Computed values

ordered Hf0.5Ti0.5MoS2Te2 (P3m1, #156) / PBE+D3(BJ) / formation energy per atom: -0.78 eV atom⁻¹